| Formula | Symmetry | System | experiment | Theory | Remark | Result |
|---|---|---|---|---|---|---|
| AlB2-type YB<sub>2</sub> | - | - | - | GGA-PBEsol | - | DOS within ~0.2 eV of E<sub>F</sub> 0.331 states/eV per atom; mean carrier speed at the Fermi energy 5.999 10⁵ m/s; Voigt–Reuss–Hill shear modulus 161.2 GPa; Hill-averaged Young's modulus 369.0 GPa; elastic constant C<sub>11</sub> 382.6 GPa; elastic constant C<sub>12</sub> 47.74 GPa |
| CoAl5 | P2/m | - | - | GGA-PBE | - | cell volume per atom 14.7 Å3/atom |
| cubic Rb<sub>2</sub>Te | - | - | - | r²SCAN | doubtful | hole effective mass (harmonic mean over directions) 2.496 m0 |
| BaCd<sub>2</sub>P<sub>2</sub> | P-3m1 | - | - | GGA-PBEsol | - | elastic constant C<sub>33</sub> 99.70 GPa; elastic constant C<sub>44</sub> 31.26 GPa; isotropic Poisson ratio (VRH) 0.251; polycrystalline longitudinal elastic wave velocity v<sub>l</sub> 4.293 km s⁻¹; polycrystalline transverse sound velocity 2.475 km s⁻¹; Debye temperature derived from elastic moduli 280.8 K |
| InBN<sub>2</sub> | P-4m2 | under biaxial strain of +1% in the (110) plane | - | PBEsol on HSE06 bands+SOC | - | orientation-averaged electron mobility at room temperature 714.3 cm² V⁻¹ s⁻¹; electron mobility μ<sub>n</sub> (avg. in strained plane, T = 300 K) 706.8 cm² V⁻¹ s⁻¹; electron drift mobility at room temperature, perpendicular to the strain plane 729.4 cm² V⁻¹ s⁻¹; hole mobility at room temperature averaged over x, y and z 117.0 cm² V⁻¹ s⁻¹; mean mobility of holes parallel to the strained plane at room temperature 89.08 cm² V⁻¹ s⁻¹; hole mobility perpendicular to the strained plane at room temperature 172.9 cm² V⁻¹ s⁻¹ |
| BN | F-43m | uniaxially strained by -1.5% along [110] | unstrained BN (cubic, F-43m): thermal conductivity = 6 W/(cm K) (300 K) | PET-OMat-S (machine-learned potential) | - | directionally averaged lattice thermal conductivity κ<sub>L</sub> at room temperature 808.6 W/(m K); average κ<sub>L</sub> at room temperature (isotopically pure) 1670 W/(m K) |
| NbCo<sub>2</sub>Al | P4/mmm | - | - | GGA-PBEsol | without LO-TO splitting | maximum zone-center phonon frequency (no LO-TO splitting) 350 1/cm |
| Nb<sub>2</sub>SC MAX phase | P6<sub>3</sub>/mmc | - | - | r²SCAN | - | cell volume per atom 13.8 Å3/atom |